According to PBEsol + Landauer transport, Ag in fcc Ir (at the Σ5 (001) twist GB) (substituting for Ir, 1.35 solute atoms per nm²) (remark: the same calculation in r2SCAN missed its lab check on pure metals' clean boundaries; may not be converged) has a ΔRA relative to the clean boundary of 0.071 fΩ m², a RA product of 0.672 fΩ m², a mean electron reflectivity of 57.8 % and a Landauer conductance per unit area of 0.8610 ×10¹⁵ S/m².

At the r2SCAN + Landauer transport level, Cu at the Σ3 (112)[1-10] CTB in BCC W (substituting for W, 1.36 solute atoms per nm²) (remark: this method missed its lab check on pure metals' clean boundaries; the functionals differ widely on the added resistance; may not be converged) shows a ΔRA relative to the clean boundary of 0.143 fΩ m², a RA product of 1.14 fΩ m², a mean electron reflectivity of 48.8 % and a Landauer conductance per unit area of 0.4290 ×10¹⁵ S/m².